Compound & Space group & Case & Method & Electron effective mass m* [m_e] \\
\hline
MgGaScO$_{4}$ & #160 & - & PBEsol & 0.41 \\
VSc$_{2}$AsO$_{8}$ & #82 & +2% [001] uniaxial strain, lateral dimensions fixed & HSE06 & 3.15 \\
As$_{2}$S$_{2}$Se & #166 & under biaxial strain of +0.75% in the (0001) plane & SOGGA & 0.17 \\
InB$_{4}$N$_{5}$ & #82 & - & GFN1-xTB (tight binding) & 0.69 \\
CdMnTe2 & Cm & - & r²SCAN & 0.18 \\
Sr$_{3}$AsClBr$_{2}$ & #123 & - & r²SCAN & 0.41 \\
B$_{2}$PAs & #122 & +1.6% [001] uniaxial strain, lateral dimensions fixed & r²SCAN+rVV10 & 0.29 \\
Al$_{2}$Cd$_{2}$S$_{2}$Se$_{3}$ & #164 & - & AK13 & 0.41 \\